Crystal & Symmetry & Case & Functional & Result \\
\hline
Mg2NF & I41/amd & - & HSE06 & computed direct band gap 3.67 eV \\
Cu$_2$CdSnSeS$_3$ & Cm & temperature: 300, mass of: Cu, mass: 6.9 & Boltzmann equation in r2SCAN+rVV10, with Cu's mass set to 6.9 & coherence fraction κ$_C$/(κ$_P$ + κ$_C$) at 300 K from r2SCAN BTE calculations with one element's mass modified 1.00 %; four-phonon contribution to the total scattering rate of heat-carrying phonons at 300 K with one element's mass modified (BTE, r2SCAN) 17.0 %; Λ$_{50}$ at 300 K (phonon BTE, r2SCAN, mass of one element changed) 116.3 nm; r2SCAN phonon thermal conductivity in the a direction at 300 K from Boltzmann transport theory with one element's mass artificially altered 7.93 W m⁻¹ K⁻¹; κ$_l$,b (300 K, BTE, r2SCAN, mass substitution on one element) 6.20 W m⁻¹ K⁻¹; κ$_{ph}$ ∥ c (300 K, phonon BTE, DFT-r2SCAN, modified mass for one element) 6.00 W m⁻¹ K⁻¹ \\
ScHf$_4$N$_5$ & R$\bar{3}$m & - & r2SCAN & mean atomic volume 11.5 A^3/atom \\
InTaS$_2$ & P$\bar{6}$m2 & - & r2SCAN+rVV10 & crystal density 7.28 g/cm3; energy above the lowest-energy combination of other phases -39 meV per atom; E$_{coh}$ per atom 5.27 eV/atom; density of states at the Fermi level 0.33 per eV per atom \\
CsAuTe & Pmma & - & r2SCAN+rVV10 & shear modulus 7 GPa; modulus of elasticity in tension 19 GPa \\
wurtzite MgSe & - & temperature: 300 & HSE06 & c-axis lattice thermal conductivity at 300 K from the Boltzmann transport equation with HSE06 26.36 W m⁻¹ K⁻¹ \\
MnPdF$_6$ & R$\bar{3}$ & - & r2SCAN & bulk modulus B 42 GPa \\
Cs2TaCl4F2 & C2/m & - & r2SCAN+rVV10 & mean atomic volume 28.3 A^3/atom \\